DFT results

A surface Co atom (bonded to 9 Co, and to N of the adsorbate; level with the adsorbate-free surface's top heavy atom) beside intact adsorbed pyrrole on Co(0001) (clean surface) (coverage 1.19 per nm²) was studied in r2SCAN ΔSCF on r2SCAN+rVV10 geometries (remark: its lab check passed, but had no case like this; its calibration, in a metal, may not carry over; about the mean of a spin-split line), where its E<sub>B</sub>(Co 2p3/2) (E<sub>F</sub> = 0, calibrated to one experimental line) equals 778.39 eV.